Simulation summary

rVV10 gives C4H9P7 [P21/m] a ⟨d⟩ from the P site to its 2 NNs of 1.914 Å.

r2SCAN+D3(BJ) gives C₁₀H₄P₂S₂ [P2₁/c] a ⟨d⟩ from the P site to its 2 NNs of 1.798 Å.